Computed values

| Crystal | Symmetry | Functional | CBM effective mass [m_e] |
|---|---|---|---|
| KLi$_2$SbSe$_2$S$_2$ | No. 42 | r2SCAN | 0.64 |
| In4Ga3AlAs8 | P-4m2 | r2SCAN | 0.04 |